Calculated properties

1. diamond (carbon), hafnium at a substitutional site, charge +1, spin 1/2, about Cs symmetry, nucleus: C with 4 C at 1.51 to 1.55 Å, 2.26 Å from the atom with the most spin, mean of 2 alike: r²SCAN on HSE06 geometries (remark: in a test radical the isotropic part was over 25% off the all-electron value) isotropic ¹³C hyperfine coupling a 10.4 MHz, axial ¹³C hyperfine coupling b (A∥ = a + 2b) 2.26 MHz
2. H2O adsorbed on Al/Cu-terminated η2-CuAl(001) (axes b < c < a): detailed balance with unit sticking on optB88-vdW//rev-vdW-DF2 (remark: the same calculation in rev-vdW-DF2 missed its lab check on binding energies) log10 of the desorption rate constant in s⁻¹ (200 °C) 8.1, log10 of the desorption rate constant in s⁻¹ (300 °C) 9.3, log10 of the desorption rate constant in s⁻¹ (400 °C) 10.2
3. monoclinic hafnium oxide, technetium-on-hafnium substitution, charge +2, spin 1/2, about C1 symmetry, nucleus: Hf with 7 O at 2.02 to 2.27 Å, 3.32 Å from the atom with the most spin: r²SCAN on HSE06 geometries (remark: hardly checked against measurements for such a metal; the isotropic part lacks core polarization) isotropic ¹⁷⁷Hf hyperfine coupling a 8.42 MHz, axial ¹⁷⁷Hf hyperfine coupling b (A∥ = a + 2b) 0.70 MHz
4. 4H-silicon carbide, hydrogen interstitial defect complexed with a phosphorus-on-carbon substitution, at the k site of the C sublattice, magnetization 1 μB (charge state +1) and 0 μB (charge state 0), metastable geometry in charge state +1: r2SCAN meta-GGA (remark: one charge is never the lowest (negative U); such values missed their lab check) relaxation energy (charge +1, from the geometry of charge 0) 0.31 eV, Huang Rhys factor (charge +1, from the geometry of charge 0) 4.6, effective phonon energy (charge +1, along the +1/0 configuration coordinate) 56 meV, relaxation energy (charge 0, from the geometry of charge +1) 0.56 eV, Huang Rhys factor (charge 0, from the geometry of charge +1) 6.9, effective phonon energy (charge 0, along the +1/0 configuration coordinate) 77 meV
5. sinoite (disilicon dinitride oxide), carbon-on-nitrogen substitution complexed with a boron-on-silicon substitution, defect charge -1, electron spin 1/2, point symmetry ~C1: PBEsol on HSE06 geometries net spin on all the B atoms 0.00 electrons, net spin on all the C atoms 0.74 electrons, net spin on all the N atoms 0.10 electrons, net spin on all the O atoms 0.08 electrons, net spin on all the Si atoms 0.07 electrons
6. rutile germanium dioxide [P42/mnm], tungsten-on-germanium substitution, total magnetic moment 0 μB for q = +2 and 1 μB for q = +1: HSE06 hybrid DFT mass-weighted displacement ΔQ between the charge states (+2/+1) 1.20 amu^½ Å, largest displacement of an atom between the charge states (+2/+1) 0.08 Å
7. α-quartz silica [P3221], phosphorus-on-silicon substitution complexed with a magnesium-on-silicon substitution, spin state with total moment 0 μB for defect charge +1 and 1 μB for defect charge 0, metastable form of the defect at charge 0: r2SCAN meta-GGA (remark: it has rearranged away from the named sites; the spin is unsure; one charge would lose its carrier to a band) mass-weighted displacement ΔQ between the charge states (+1/0) 12.10 amu^½ Å, largest displacement of an atom between the charge states (+1/0) 1.20 Å
8. aqueous conversion of [Ba(OH)2(H2O)6] (dodecahedral, singlet) to [Ba(OH)2(H2O)5] (capped trigonal prismatic, singlet), mass-balanced with liquid-phase water: ωB97M-V/SMD//B3LYP-D4 with 12 explicit outer waters and a learned potential's vibrations (remark: not checked against measurements; unsure by about 10 kJ/mol) standard Gibbs energy change at 25 °C 21.0 kJ/mol
9. protonolysis reaction BCl3(g) + CH3C(O)OH(g) → BCl2OC(CH3)(O)(g) + HCl(g): transition-state theory with Eckart tunneling on PBE0-D3(BJ)//ωB97X-D3(BJ) (remark: the same calculation in ωB97M-V missed its lab check on rates; overstated, as the saddle lies below the reactants) log10 of the rate constant in cm³ molecule⁻¹ s⁻¹ (100 °C, high-pressure limit) -11.8, log10 of the rate constant in cm³ molecule⁻¹ s⁻¹ (200 °C, high-pressure limit) -12.3, log10 of the rate constant in cm³ molecule⁻¹ s⁻¹ (300 °C, high-pressure limit) -12.7, log10 of the rate constant in cm³ molecule⁻¹ s⁻¹ (400 °C, high-pressure limit) -12.9
10. monoclinic InGaZnO4 (IGZO) [P2/m], zinc antisite on the gallium site complexed with a tungsten-on-indium substitution, Ga and Zn ordered in rows, charge 0, spin 1, on the In site with 6 O at a mean 2.19 Å, about Cs symmetry, nucleus: In with 6 O at 2.14 to 2.24 Å, 3.34 Å from the atom with the most spin, mean of 2 alike: HSE06 hybrid DFT (remark: sensitive to the k-mesh) quadrupole coupling eQVzz/h of ¹¹⁵In 154 MHz, field-gradient asymmetry η 0.61, net spin on the atom (in its Voronoi cell) 0.017 electrons, net s spin on the atom (in its PAW sphere) 0.016 electrons, net p spin on the atom (in its PAW sphere) 0.004 electrons, net d spin on the atom (in its PAW sphere) 0.001 electrons
11. Si(001)-(2×1) with its outermost layer of Ge, otherwise H-terminated, band of the antisymmetric Ge-Si stretch of SiH2 bonded to two Ge (one mode per cell) at the reacting site before the step SiH2* → Si* + H2(g) (bridging the two atoms of one dimer (Ge and Ge)), slab model with a cell area of 2.4 nm²: GGA-PBEsol (remark: not checked against measurements; less sure, as it couples to atoms that were held; rough, from few k-points) infrared intensity (per cell, summed over both in-plane directions) 0.1 km/mol
12. cubic perovskite strontium titanate, palladium interstitial defect: DD-RSH-CAM (remark: a lower state may be missing; less sure for a partly filled d or f shell; this method missed its lab check) transition level above valence band (+2/+1) 3.17 eV, transition level below conduction band (+2/+1) 1.10 eV, transition level above valence band (+1/0) 3.96 eV, transition level below conduction band (+1/0) 0.31 eV
13. gas-phase ligand-exchange reaction SiF4 + BBr3 → SiBrF3 + BBr2F: ωB97X-D3(BJ) reaction entropy at 298 K and 1 bar 22.3 J/(mol K), zero-point contribution to the reaction enthalpy 0.5 kJ/mol
14. Co-decorated Σ7(321)/[-111] STGB in fcc-Ir, 1.21 at/nm² of solute: GGA-PBEsol (remark: the same calculation in r2SCAN missed its lab check) segregation energy from its most stable site in bulk Ir (negative if bound) (most stable site) -0.03 eV
15. vitreous Nb2O5, one Kr atom: r²SCAN on r²SCAN+rVV10 geometries (remark: not checked against measurements; a learned potential made the glass) solution energy at the lowest site (from the free gas, negative if bound, median over 5 cells) 0.67 eV
16. rhombohedral molybdenum disulfide, gold-on-molybdenum substitution: r²SCAN+rVV10 with HSE06 band edges (remark: spin-orbit coupling matters here, and is left out; less sure for a partly filled d or f shell) transition level above valence band (+1/0) 0.18 eV, transition level below conduction band (+1/0) 1.24 eV, transition level above valence band (0/-1) 0.64 eV, transition level below conduction band (0/-1) 0.79 eV
17. fluorinated MgO(111), with 13.1 bridging F per nm², recoil ejection of MgF3 from the surface, 19.11 eV recoil along the outward surface normal applied to MgF3 as a unit, bridging ligands included, 3 Mg-O and 6 F-Mg surface bonds, Mg 0.96 Å beneath the topmost atom, 0.91 nm² supercell, T = 0 K, single MD trajectory: r²SCAN molecular dynamics gain in potential energy (at 74.6 fs) 12.96 eV
18. ZrF4(100) in the β phase, reaction Zr* + N2H4(g) → Zr(N2H4)* at a top Zr atom (originally bonded to 6 F), in-plane supercell area: 1.54 nm2: rev-vdW-DF2//r²SCAN+rVV10 (remark: not checked against measurements; a state may be metastable) reaction energy of the ligand's uptake -1.72 eV
19. hydroxylated hexagonal La2O3(0001), with 10.0 OH per nm², C atom (in C6H17HfN2O; bonded to 3 H and C; one of 2 alike) of the adsorbed product of the step O-Hf(NEtMe)3* + H2O → O-Hf(NEtMe)2(OH)* + HNEtMe (earlier: Hf(NEtMe)4 binds at O-H and loses NEtMe as HNEtMe), coverage 0.83 per nm²: HSE06 ΔSCF on r²SCAN+rVV10 geometries (remark: its lab check passed, but had no case like this; one of several forms of this termination; the surface is metastable, as it has a lower form; the product may have lower forms; a little less sure, as it converged slowly) core-level C 1s binding energy (from the vacuum level of the adsorbate-free surface, calibrated to one measured line) 288.75 eV
20. single V atom on free-standing monolayer 1H-WSe2 with one Se of the top layer substituted by O: RPBE on r²SCAN+rVV10 geometries (remark: the same calculation in r2SCAN+rVV10 missed its lab check; the path crosses beside the opening) energy relative to the free atom (at the transition state for passing through) -0.05 eV, energy relative to an adatom on the pristine sheet (at the transition state for passing through) 1.10 eV
21. Al2O3/Si(001) interface, Al atom (bonded to 5 O at 1.86 to 1.98 Å; 1.8 Å from the defect's centre; 4.8 Å into the amorphous Al2O3 from the interface) at an O vacancy (charge 0; 4.3 Å into the amorphous Al2O3 from the interface) in a stack: HSE06 hybrid DFT (remark: one small model of the interface) intrinsic-atomic-orbital (IAO) charge of Al (ground state) 1.12 e
22. AlN (aluminum nitride), cadmium-on-aluminum substitution, charge 0, spin 1/2, about C3v symmetry, nucleus: N with 4 Al at 1.89 Å, 2.87 Å from the atom with the most spin, mean of 3 alike: PBEsol on HSE06 geometries isotropic ¹⁴N hyperfine coupling a 1.81 MHz, axial ¹⁴N hyperfine coupling b (A∥ = a + 2b) 2.50 MHz, quadrupole coupling eQVzz/h of ¹⁴N 0.20 MHz, net spin on the atom (in its Voronoi cell) 0.047 electrons
23. amorphous indium gallium zinc oxide with an atomic ratio of In:Ga:Zn = 2:3:1, Zn atom (neighbours O at 1.88, 1.94, 1.97 and 2.07 Å; nearest metal Zn at 2.65 Å; 2.69 Å from the defect) at interstitial H (charge +1; as a hydroxyl; nearest metals Zn at 2.5 Å, In at 2.7 Å, Zn at 2.7 Å, In at 2.8 Å and Ga at 3.1 Å): LAK ΔSCF on r²SCAN geometries (remark: not checked against measurements; a learned potential made the glass; includes a lasting rearrangement of the glass; without the cell's charged background, about 0.2 eV higher per unit of positive charge) core-level Zn 2p binding-energy shift (relative to its element's mean in the defect-free film) -0.26 eV
24. α-tin monoxide [P4/nmm], hydrogen interstitial defect complexed with a nitrogen-on-oxygen substitution, charge 0, C1 but nearly Cs symmetry, local vibrational mode: the 2nd highest of 4, a bend or wag of H across its bond to N: HSE06 at r²SCAN's lattice harmonic wavenumber 1046 cm-1